Within r2SCAN+rVV10, a surface Ru atom (bonded to H and 9 Ru, and to Si of the adsorbate; 0.1 Å above the adsorbate-free surface's top heavy atom; one of 4 alike) beside reacted Si2H6 (split into H2Si2 (on Ru) and 4 × H (on Ru)) on pristine ruthenium (0001) substrate (θ = 0.99 nm⁻²) (remark: other products may be lower) is found to have a bond distance R(Ru–H) of 1.80 Å, a minimum Ru–Ru bond length of 2.62 Å, a Ru-Ru bond length (max) of 2.83 Å and a d(Ru–Si_ads) of 2.36 Å.
polar o-HfO2 with 3.12% of the cations replaced by Te (fully relaxed, one Hf31TeO64 special quasirandom structure (SQS), single-domain, x_1 along the long axis and x_3 along P, with P referenced to fluorite) was studied in LDA (remark: not checked against measurements), where its piezoelectric coefficient d33 equals -2.2 pm/V, its piezoelectric coefficient d31 equals -1.7 pm/V, its piezoelectric coefficient d32 equals -1.7 pm/V, its piezoelectric coefficient d15 equals -1.9 pm/V, its piezoelectric coefficient d24 equals 7.0 pm/V and its d33,f with in-plane substrate clamping, along c equals -3.38 pm/V.
Within r2SCAN+rVV10 on rev-vdW-DF2 geometries, an ordered monolayer of the silanetriol C6H8O3Si (O-H* + R-Si(OH)3 → O-Si(OH)2R* + H2O, R = phenyl) on hydroxylated α-Al2O3(0001) surface with 15.3 bridging OH groups per nm² (Γ = 3.41 molecules nm⁻², 2/cell) (remark: this kind of calculation missed its lab check; such changes were mostly too negative; the silanes aren't cross-linked) is found to have a ΔWF upon coating (vacuum-level offset, band bending not included) of 0.35 eV.
Within ωB97M-V//PBE0-D3(BJ), the gas-phase reaction Zr(SH)4 → Zr(SH)3 + SH (remark: not checked against measurements) is found to have a bond dissociation energy at 298 K (as an enthalpy) of 368.3 kJ mol⁻¹, a free energy change ΔG for the reaction at 298 K, 1 bar of 319 kJ mol⁻¹, a free energy change ΔG for the reaction at 500 K, 1 bar of 285 kJ mol⁻¹ and a free energy change ΔG for the reaction at 700 K, 1 bar of 250 kJ mol⁻¹.
The point defect Al_i in zinc-blende silicon carbide (q = +3, defect density 1×10²⁰ cm⁻³, RTA at 300 K, without phonon-carrier scattering) was studied in r2SCAN + T-matrix and Boltzmann transport (remark: this method missed its lab check on dopants that give free carriers; the defect's scattering is probably a little low; may not be converged in the phonon mesh), where its frequency below which phonons contribute 50% of κ_L equals 3.1 THz and its mean free path below which phonons carry 50% of the heat equals 1100 nm.
Within ωB97M-V//ωB97X-D3(BJ), gaseous ReF4 (name: rhenium tetrafluoride) is found to have a Re 5d contribution to the orbital from which the electron is removed in vertical ionisation of 68 %, a F 2p contribution to the orbital from which the electron is removed in vertical ionisation of 30 % and an RMS radius of the orbital vacated by vertical ionization of 1.3 Å.
a free-standing (110) film of 4 cation layers cut from α-PbO2-type (Pbcn) SnO2 (indexed on a 4.7 × 5.7 × 5.2 Å cell, bare) was studied in one-shot HSE06 on r2SCAN+rVV10 orbitals and geometries (remark: this method missed its lab check; the k-mesh can miss a band edge), where its ionisation potential from the bulk valence band maximum averaged over the two faces equals 8.74 eV.
an O vacancy with added N near the interface of amorphous HfO2 on amorphous InGaZn4O7 (0.2 Å into the amorphous HfO2 from interface 1) was studied in HSE06 (remark: one site in one model; a metastable level; the glass itself may hold the carrier; this method missed its lab check), where its (0/-1) charge transition level above the a-InGaZn4O7 VBM equals 1.90 eV.
the protonolysis reaction ScCl3(g) + H2O2(g) → Sc(OOH)Cl2(g) + HCl(g) was studied in PW6B95-D3(BJ)//ωB97X-D3(BJ) (remark: the same calculation in ωB97M-V missed its lab check on transition metals' reaction enthalpies), where its Δ_rH(298 K) equals -14.6 kJ mol⁻¹.
The point defect N_i in beta-silicon nitride [P63/m] (total spin moment of 1 μB in the -2 charge state and 0 μB in the -3 charge state, with a metastable structure in the -2 charge state) was studied in HISS (remark: one charge is never the lowest (negative U); an unsure charge correction; this method missed its lab check), where its (2-/3-) CTL above the VBM equals 2.59 eV and its (2-/3-) CTL below the CBM equals 4.04 eV.
Within PBEsol on HSE06 geometries, Mg_In–V_In in bixbyite indium oxide (charge -1, spin 1/2, on the In site with 6 O at a mean 2.18 Å and the In site with 6 O at a mean 2.19 Å, about C1 symmetry, nucleus: In with 6 O at 2.09 to 2.49 Å, 3.33 Å from the atom with the most spin) is found to have a C_Q(¹¹⁵In) of 292 MHz and a Voronoi spin population of the atom of 0.000 electrons.
The hop of a host Au atom into an adjacent Au vacancy in AuAl [P21/m] (Au(2e, NN Al at 2.61 Å) → equivalent site, 3.43 Å hop, fractional displacement (0, -1, 0), cell angle β = 92°) was studied in RPBE + a wind-force scattering model (remark: the same calculation in r2SCAN missed its lab check; may depend on the cell's size), where its electron-wind coefficient K = Z*_wind ρ for current along the jump (negative for a push along the electron flow) equals -140 μΩ-cm.
SiH2I* on Cu(111) was studied in rev-vdW-DF2, where its net charge of the adsorbed species by Bader analysis equals -0.03 e, its work-function difference between the surface with and without the adsorbate, one adsorbate per 0.9 nm² equals -0.30 eV and its highest unscaled harmonic adsorbate frequency ω_max equals 2093 cm⁻¹.
Within r2SCAN+SOC, In2Bi [P63/mmc] (after r2SCAN structural relaxation) (remark: without dispersion, so weakly bound layers or chains may lie too far apart) is found to have a resistivity–mean free path product for transport along a, constant-λ approximation of 16.4 ×10⁻¹⁶ Ω m², a (ρ₀λ)_c, constant mean free path of 14.1 ×10⁻¹⁶ Ω m² and a ρ_0λ from the directionally averaged conductivity in the constant-mean-free-path approximation of 15.6 ×10⁻¹⁶ Ω m².
The reaction H(g) + H* → H2(g) (abstraction by a radical) at a surface P atom on H-covered InP(001)-2×2 (1 H/dimer, cell area 1.39 nm²) was studied in HSE06-D3(BJ)//r2SCAN+rVV10 (remark: not checked against measurements), where its E_rxn (separated products vs. separated reactants) equals -1.16 eV, its E_rxn with the gaseous product still adsorbed, relative to the separated reactants equals -1.27 eV and its ΔE_des of the gaseous product equals 0.11 eV.
Within rev-vdW-DF2, CH3C(CH2)N_ad on N-term. ε-TaN(10-11) (remark: this method missed its lab check) is found to have an energy of formation from CH4(g), NH3(g) and H2(g) of 0.56 eV.